Computed values

| Formula | Symmetry | System | Method | Calculated band gap [eV] |
|---|---|---|---|---|
| ordered ZnSe0.8Te0.2 | I-4m2 | +4.5% [110]/[001] shear strain | hybrid DFT (HSE06) | 1.99 |
| WMo2N3 | Cmc21 | - | DFT (r2SCAN) | 0.00 |